Calculated properties

| Crystal | Space group | Theory | Result |
|---|---|---|---|
| rhombohedral Ba₃La₃YO₉ | R3 | DFT (r2SCAN) | hole mass (harmonic mean over directions) 1.563 m_e; highest zone-centre vibration of the computed cell 612.0 cm⁻¹; energy of mixing from Ba3Y4O9 and Ba3La4O9 in the R3 structure 17.88 meV/atom |
| rhombohedral B₅PAsSb₃ | R3m | DFT (r2SCAN) | hole mass (harmonic mean over directions) 0.217 m_e |